First-principles data

Compound & System & Functional & Remark & Hf-O bond distance [Å] & Shortest Hf–N bond [Å] & Length of the longest hafnium–nitrogen bond [Å] & Shortest Hf–O bond length to the surface [Å] & d_max(Hf–O_surf) [Å] & z coordinate relative to the highest non-hydrogen atom of the slab without adsorbate [Å] \\
\hline
amorphous HfO₂ with a surface OH density of 6.7 nm⁻² & Hf atom (in C6H17HfN2O; bonded to O and 2 N, and to 3 O of the surface) of the adsorbed product of the step O-Hf(NEtMe)3* + H2O → O-Hf(NEtMe)2(OH)* + HNEtMe (earlier: Hf(NEtMe)4 binds at O-H and loses NEtMe as HNEtMe), adsorption density 0.84 nm⁻² & r²SCAN+rVV10 & one small patch, and a learned potential made the glass; the product may have lower forms & 1.95 & 2.04 & 2.12 & 2.12 & 2.39 & -0.5 \\